First-principles data

Calculations on VReS2Se2 (No. 187) with r²SCAN (remark: doubtful: the cells may be in different spin or electronic states, so their differences needn't come from the stated change) yield a net magnetic moment of 0.2 μB per atom. With vdW-DF2, we obtain for MnNiTi2O6 (No. 146) (remark: not the ground state) a net magnetic moment of 0.7 μB per atom. With r2SCAN+rVV10, we obtain for B2 CoFe (No. 221) a net magnetic moment of 2.4 μB per atom. Measurements on it find a saturation moment per atom of 2.4 μB (nearly complete atomic order). With PBE+U, we obtain for manganese(II) sulfide (No. 119) a net magnetic moment of 0.0 μB per atom. With GGA-PBE, we obtain for MnFe2Ni2 (No. 107) (uniaxial strain ε = -1% along [001]) (remark: doubtful) a net magnetic moment of 0.6 μB per atom. Calculations on Ag3Fe (No. 225) with r²SCAN yield a net magnetic moment of 0.8 μB per atom. With GGA-PBEsol, we obtain for KGdCo2O6 (No. 123) (with the lattice vectors of KScCo2O6) a net magnetic moment of 1.1 μB per atom. Calculations on BiNiO2S (No. 99) with GGA-PBE yield a net magnetic moment of 0.1 μB per atom. Calculations on WReS4 (No. 187) with rev-vdW-DF2 yield a net magnetic moment of 0.1 μB per atom. With PBE+U, we obtain for MgEuAg (No. 62) a net magnetic moment of 2.4 μB per atom. Calculations on RuNi2Cu2 (No. 12) with GGA-PBE yield a net magnetic moment of 0.4 μB per atom. With GGA-PBE, we obtain for CoPd (No. 12) ((100) plane strained biaxially by +1%) a net magnetic moment of 1.1 μB per atom. When unstrained CoPd (Fm-3m) is measured, the saturation moment per atom is 1.16 μB (extrapolated to 0 K and infinite field, magnetic induction). With GGA-PBEsol, we obtain for MgMnS2 (No. 160) (remark: not the ground state) a net magnetic moment of 1.2 μB per atom. With LAK, we obtain for TiPtAl2 (No. 225) (uniaxial strain ε = +1% along [110]) a net magnetic moment of 0.6 μB per atom. Calculations on α-HFeO2 (ε_biax = +3% in the (010) plane, all other strains zero) with GGA-PBE yield a net magnetic moment of 0.0 μB per atom. Calculations on LaSnRuTiO6 (No. 216) with r²SCAN yield a net magnetic moment of 0.1 μB per atom. Calculations on Fe6Co5Ni (No. 65) ((001) plane strained biaxially by -0.5%) with GGA-PBEsol yield a net magnetic moment of 2.1 μB per atom. Calculations on RbFeGe3O8 (No. 5) with PBE+U yield a net magnetic moment of 0.0 μB per atom. Calculations on Ba4V7O16 (No. 217) with r²SCAN yield a net magnetic moment of 0.4 μB per atom. Calculations on Fe3NiBi8O16 (C2) with PBE+U yield a net magnetic moment of 0.1 μB per atom. Calculations on Zr2VN3 (No. 12) ((001) plane strained biaxially by +2%) with GGA-PBEsol yield a net magnetic moment of 0.0 μB per atom. Calculations on β-LiVAsO5 with GGA-PBE yield a net magnetic moment of 0.1 μB per atom. Calculations on a nanosheet of CdNiTiTe4 with WC yield a net magnetic moment of 0.0 μB per atom. Calculations on NdAu2Ge2 (No. 139) (with the lattice vectors of NdAu2Si2) with LDA+SOC yield a net magnetic moment of 0.7 μB per atom.